Computed values

[r2SCAN+rVV10] FrPu2Cl6 (#12): calculated least direct gap = 0.28 eV, calculated band gap with spin-orbit coupling = 0.25 eV
[HSE] KPbCeCl6 (#163): calculated least direct gap = 4.86 eV
[r2SCAN+rVV10] RbTl2ZnBr5 (#140): calculated least direct gap = 3.35 eV, calculated band gap with spin-orbit coupling = 3.02 eV
[HSE] Sc2TiTe4 (#12): calculated least direct gap = 1.06 eV, calculated band gap with spin-orbit coupling = 0.87 eV
[HSE] K2NpO2Cl4 (#12): calculated least direct gap = 3.29 eV
[HSE] lithium hexafluororhodate(IV) (#136): calculated least direct gap = 2.16 eV
[HSE] KAl(SeO4)2 (#147): calculated least direct gap = 6.01 eV, calculated band gap with spin-orbit coupling = 5.85 eV
[HSE] KSrInAs2 (#12): calculated least direct gap = 0.80 eV, calculated band gap with spin-orbit coupling = 0.76 eV
[HSE] β-sodium manganese(III) oxide: calculated least direct gap = 3.50 eV
[HSE] Ag3GeP7 (#11): calculated least direct gap = 0.84 eV, calculated band gap with spin-orbit coupling = 0.77 eV
[HSE] Rb2Ag(BF4)F2 (#1): calculated least direct gap = 5.21 eV, calculated band gap with spin-orbit coupling = 4.98 eV
[r²SCAN] K2LaReO6 (#225): calculated least direct gap = 2.02 eV, calculated band gap with spin-orbit coupling = 1.97 eV